{"formula": "Ti2CaO4", "sg": "No. 63", "case": "-0.5% (001) biaxial strain", "xc": "PET-MAD-S 1.6 (machine-learned potential)", "energy relative to the unstrained cell [meV/atom]": 0.550, "mean in-plane stress, positive in tension [GPa]": -1.628}
{"formula": "BiLi", "sg": "No. 194", "xc": "GGA-PBEsol", "remark": "doubtful", "density of states within about 0.2 eV of the Fermi level [states/eV per atom]": 0.377}
{"formula": "TlSe-type In0.5Ga0.5Te", "case": "ε_[100] = +3%, uniaxial", "xc": "r²SCAN", "energy relative to the unstrained cell [meV/atom]": 2.120, "uniaxial stress, positive in tension [GPa]": 0.761}
{"formula": "Pb2FeC6As6", "sg": "No. 162", "xc": "rVV10", "density of states within about 0.4 eV of the Fermi level [states/eV per atom]": 0.525}